Computed values

corundum-type gallium oxide, chlorine substitutional on oxygen (Cl_O), charge +1 by HSE06 hybrid DFT → interatomic separation r(Cl-Ga) for the 2 Ga atoms closest to Cl 2.22 Å, spring constant along the Cl–Ga axis for each of the 2 nearest Ga atoms 7.7 eV/Å², Cl–Ga distance (3rd to 4th nearest Ga atoms) 2.37 Å, k_stretch(Cl–Ga) for the 3rd–4th nearest Ga 3.8 eV/Å²